Computed values

The point defect As_Se (site 3 of 3) in trigonal ordered TiSe₁.₅Te₀.₅ [P3m1] (sublattice concentration 1/12) was studied in DFT (LDA), where its density of states N(E) averaged over approximately E_F ± 0.4 eV equals 0.640 states/eV per atom.
hexagonal LaAuGe [P6₃mc] was studied in DFT-r2SCAN, where its density of states N(E) averaged over approximately E_F ± 0.4 eV equals 0.254 states/eV per atom.